First-principles data

triclinic Y₅Al₃O₁₂ (P-1, #2), cell parameters taken from Al₃In₅O₁₂ | PBE0@PBE | theoretical band gap: 8.0 eV